First-principles data

formula  symmetry  system  theory  remark  result
Pd2AsTe  P2_1/c, #14  (010) surface, 16.1 Å thick film  AM05  -  N(E) within ~0.2 eV of E_F 0.520 states/eV per atom
Ta3W2C5  Immm, #71  (010) surface, 8.8 Å thick film  DFT-PBEsol  -  N(E) within ~0.2 eV of E_F 0.420 states/eV per atom
Zr3Ti2Zn  P4/mmm, #123  (110) surface, 8.6 Å thick film  DFT (r2SCAN)  -  N(E) within ~0.2 eV of E_F 1.409 states/eV per atom
SrRu2SiP  I4mm, #107  -  DFT (r2SCAN)  -  N(E) within ~0.2 eV of E_F 0.427 states/eV per atom
BaZn  -  (110) film, about 11 Å thick, with Ca for the outermost Ba  MS-PBEl  -  N(E) within ~0.2 eV of E_F 0.737 states/eV per atom
IrNiSe4  C2/m, #12  2D slab, 1 ML  HSE06+D3(BJ)  -  N(E) within ~0.2 eV of E_F 0.233 states/eV per atom
ZrTi4Ir  C2/m, #12  (010) surface, 6.7 Å thick film  DFT (r2SCAN)  -  N(E) within ~0.2 eV of E_F 1.466 states/eV per atom
VIr5  Cmmm  (100) surface, 3.8 Å film  r2SCAN+SOC  -  N(E) within ~0.2 eV of E_F 1.476 states/eV per atom
LuFe4Ge2  P4_2/mnm, #136  (100) surface, 7.0 Å thick film  DFT (r2SCAN)  -  N(E) within ~0.2 eV of E_F 0.796 states/eV per atom; spin polarization near E_F -28.25 %; highest spin moment of any atom 2.713 μ_B
Cu2PS4  I-42m, #121  (100) surface, 13.3 Å thick film  r2SCAN+D3(BJ)  -  N(E) within ~0.2 eV of E_F 0.865 states/eV per atom
AuSn2Sb  R-3m  -  TM  -  N(E) within ~0.2 eV of E_F 0.426 states/eV per atom; ⟨v_F⟩ 9.834 10⁵ m/s
Mg2Ga2Al3  C2/m, #12  (100) surface, 9.5 Å thick film  vdW-DF-cx  -  N(E) within ~0.2 eV of E_F 0.271 states/eV per atom
Ca2Mg5Y  I4/mmm, #139  (100) surface, 13.3 Å thick film  MGGAC  doubtful  N(E) within ~0.2 eV of E_F 0.562 states/eV per atom
Hf3Pt2PdZnIn2  -  (010) slab, t_film ≈ 13 Å, surface ∥ parent {10-10}_hex, Al replacing the outermost In  DFT-PBEsol  -  N(E) within ~0.2 eV of E_F 0.658 states/eV per atom
Ti3Ge  Cmcm, #63  (001) surface, 9.1 Å thick film  HSE12s  -  N(E) within ~0.2 eV of E_F 0.878 states/eV per atom
TaWMo  Fmm2, #42  (100) surface, 6.4 Å thick film  DFT-PBEsol  -  N(E) within ~0.2 eV of E_F 1.351 states/eV per atom